AgCuSb₂Se₄ (C2) | r²SCAN+rVV10 | electric field gradient Vzz at Sb -12.4 ×10²¹ V/m² | EFG asymmetry parameter η at the Sb site 0.62 | magnitude of CQ(Sb) 163 MHz | highest zero-field quadrupole resonance frequency of the Sb nuclei 45.9 MHz
In₂(SO₄)₃·5H₂O (P-1) | r²SCAN+rVV10 | elastic modulus c44 20.3 GPa | elastic modulus c55 21.0 GPa | elastic modulus c66 22.2 GPa | elastic modulus c14 0.8 GPa | elastic modulus c15 3.1 GPa | elastic modulus c16 -2.3 GPa